Calculated properties

compound  system  functional  remark  ¹⁷O quadrupole coupling C_Q (eQV_zz/h) [MHz]
low-density a-InGaZnO$_{4}$ model with ρ = 5.24 g·cm⁻³  O atom (bonded to 1 In, 1 Ga and 1 Zn; 3.10 Å from the defect) at an O vacancy holding two H (charge +2; as one H on metal and a hydroxyl; the missing O was bonded to 2 In and 1 Ga; nearest metals Ga at 1.8 Å, In at 2.3 Å, In at 2.4 Å, Ga at 3.2 Å and In at 3.4 Å)  HSE06 on r²SCAN geometries  such values missed their lab check; a learned potential made the glass  5.43